First-principles data

With PBEsol, we obtain for Ge at the [1̄11] Σ13 (431) symmetric tilt grain boundary in bcc Mo (one solute atom per 1.01 nm²) (remark: the same calculation in r2SCAN missed its lab check) a segregation energy at the preferred site with respect to the substitutional position in bulk Mo (negative = exothermic) of -0.64 eV.